the reaction C2H5* + O* → CH3CH* + OH* on Ru(10-11)
functional: harmonic transition-state theory on RPBE//rev-vdW-DF2
log10 of the forward rate constant in s⁻¹ at 200 °C, per site at unit coverages: 1.0
log10 of the forward rate constant in s⁻¹ at 300 °C, per site at unit coverages: 3.2
log10 of the forward rate constant in s⁻¹ at 400 °C, per site at unit coverages: 4.7
log10(k_rev/s⁻¹) at 300 °C, per site at unit coverages: 3.5